GeSSe, free-standing 2D crystal by PBE+rVV10L => E_vac − E_VBM 5.8 eV
Ga₅AlN₆ in Cm by PET-OMat-S (machine-learned potential) => V/N 12 Å^3/atom
TaNb₃VN₅ in R3m, at 4 GPa by DFT-PBEsol => V/N 10 Å^3/atom
ordered Hf₀.₅Ti₀.₅N in P4/mmm by PET-OMat-S (machine-learned potential) => V/N 11 Å^3/atom